Computed values

WC run on cubic InCdLi2 [F-43m] finished: theoretical band gap = 0.00 eV
PBEsol run on monoclinic Ga3BN2P2 [Pm], in the unit cell of Ga3BN2As2 finished: density of states within about 0.2 eV of the Fermi level = 0.220 states/eV per atom
MACE-MPA-0 (machine-learned potential) run on orthorhombic FePdCo [Imm2] finished: bulk modulus = 158 GPa
r2SCAN run on orthorhombic CoBaO2 [Cmme], ε_biax = +0.75% in the (010) plane finished: largest spin moment on one atom = 2.498 μB
DD-r²SCANH run on MgHgZnTe3 [Imm2] finished: theoretical band gap = 1.61 eV
PBEsol run on tetragonal IrSrGe3 [I4mm] finished: density of states within about 0.2 eV of the Fermi level = 0.335 states/eV per atom
PBEsol run on tetragonal Co4Mn3 [I4/mmm] finished: density of states within about 0.2 eV of the Fermi level = 1.178 states/eV per atom, spin polarisation near the Fermi level = 29.53 %, largest spin moment on one atom = 2.731 μB
MACE-MPA-0 (machine-learned potential) run on tetragonal Ni2PtFeMn2 [P4mm] finished: lowest optical phonon at the zone centre (negative if imaginary) = 82.79 cm⁻¹
r²SCAN+D3(BJ) run on triclinic Au2N4TeSe [P-1], P-1 ordered phase, 67% dissimilar pairs finished: energy of formation = -0.02 eV/atom
r2SCAN run on PtNi7Ge4 [P-3m1] finished: density of states within about 0.4 eV of the Fermi level = 0.516 states/eV per atom
PBEsol run on Cs2PdF3Br [Amm2], -1.5% biaxial strain in the (001) plane finished: energy relative to the unstrained cell = 1.436 meV/atom, mean in-plane stress, positive in tension = -0.581 GPa
SevenNet-l3i5 (machine-learned potential) run on hexagonal SnZr4C2Se [P-6m2] finished: elastic constant C44 = 63.22 GPa, Poisson's ratio (Hill average) = 0.305, longitudinal speed of sound in a polycrystal = 5.733 km/s, transverse speed of sound in a polycrystal = 3.037 km/s, elastic Debye temperature = 389.3 K
LAK run on rhombohedral Fe3Co [R-3m] finished: density of states within about 0.2 eV of the Fermi level = 0.302 states/eV per atom, mean Fermi velocity = 6.518 10⁵ m/s, spin polarisation near the Fermi level = -28.31 %, largest spin moment on one atom = 2.728 μB
HSE06 run on tetragonal Sr4PBiSe [I4mm] finished: density = 4.248 g/cm³, mean distance to the nearest neighbour = 2.970 Å, lattice constant a = 5.575 Å, lattice constant c = 16.84 Å, mean distance from the Se site to its 5 nearest neighbours = 2.866 Å
PBEsol run on cubic AlAs [Pa-3], in the unit cell of GaAs finished: elastic constant C44 = 44.19 GPa, Poisson's ratio (Hill average) = 0.260, longitudinal speed of sound in a polycrystal = 5.668 km/s, transverse speed of sound in a polycrystal = 3.230 km/s, elastic Debye temperature = 388.6 K; vs measured: unstrained AlAs (F-43m): longitudinal speed of sound = 5.7 km/s (approximate, derived from GaAs/AlAs superlattice line frequencies with elastic model, along growth axis, Raman folded acoustic phonons); unstrained AlAs (sphalerite, F-43m): Debye temperature = 400 K; unstrained AlAs (zincblende, F-43m): Poisson's ratio = 0.3
SevenNet-l3i5 (machine-learned potential) run on rhombohedral CdKN3O6 [R3] finished: shear modulus (Hill average) = 8.76 GPa, Young's modulus (Hill average) = 23.69 GPa, elastic constant C11 = 36.66 GPa, elastic constant C12 = 18.81 GPa, elastic constant C13 = 24.21 GPa, elastic constant C33 = 33.73 GPa
PBEsol run on LiYTi2O6 [R3], +1% uniaxial strain along [11-20] finished: energy relative to the unstrained cell = 0.513 meV/atom, uniaxial stress, positive in tension = 1.661 GPa
r2SCAN run on tetragonal Cr2La2CSi2 [I4/mmm], at p = 2 GPa finished: volume = 18.0 Å³/atom
rVV10 run on rhombohedral CBrN [R3m] finished: energy of formation = 0.30 eV/atom; vs measured: CBrN (Pmmn): formation enthalpy = 33.58 kcal/mol (298 K)
EAM (force field) run on tetragonal Ni4Pd3Pt [I4/mmm], (001) in-plane biaxial strain of +3%, no out-of-plane cell relaxation finished: energy relative to the unstrained cell = 23.73 meV/atom, mean in-plane stress, positive in tension = 9.092 GPa
r2SCAN run on ZnLuAlSe4 [I-4], at 2 GPa finished: median energy of the optical transitions = 5.419 eV
HSE06 run on tetragonal InAgSe2, ε_biax = -0.5% in the (110) plane finished: lattice constant a = 6.165 Å, lattice constant c = 11.84 Å, density = 5.620 g/cm³, mean distance to the nearest neighbour = 2.617 Å, shortest distance from Ag to its first shell of neighbours = 2.668 Å, longest distance from Ag to its first shell of neighbours = 2.671 Å; vs measured: unstrained InAgSe2 (chalcopyrite, I-42d): a = 6.102, c = 11.69 Å (298 K), density = 5.81 g/cm³ (X-ray)
r2SCAN run on triclinic RuNiPt6Rh4 [P-1] finished: density of states within about 0.4 eV of the Fermi level = 1.245 states/eV per atom, spin polarisation near the Fermi level = -1.88 %, largest spin moment on one atom = 1.059 μB
EAM (force field) run on hexagonal MgAu2 [P63/mmc] (remark: without LO-TO splitting) finished: top optical phonon = 310 cm-1
PBEsol run on tetragonal ZrFe2Cu6S8 [P-4m2] (remark: not the ground state) finished: volume = 17.1 Å³/atom
r²SCAN+rVV10 run on monoclinic Mn4TaTi3 [C2/m] finished: energy of formation = -0.13 eV/atom
MS1 run on beta-HgS [F-43m] finished: energy of formation = -0.13 eV/atom; vs measured: formation enthalpy = -0.278 eV/atom (black, cubic)
PET-OMat-S (machine-learned potential) run on monoclinic Cr2Y2B3 [C2/m] finished: volume = 15.3 Å³/atom
MACE-MPA-0 (machine-learned potential) run on tetragonal Al3Co6MoNb2 [P4/mmm] finished: lowest optical phonon at the zone centre (negative if imaginary) = 56.92 cm⁻¹
rVV10 run on C12H10CuN12 [P-1], +1.5% biaxial strain in the (001) plane, other dimensions held finished: largest spin moment on one atom = 0.615 μB, energy relative to the unstrained cell = 0.511 meV/atom, mean in-plane stress, positive in tension = 0.474 GPa
PBEsol run on tetragonal SnNb7 [I4/mmm] finished: volume = 18.0 Å³/atom
mBJ+SOC run on cubic AlIrTiCa [F-43m] (remark: doubtful) finished: hole mass (harmonic mean over directions) = 0.848 m_e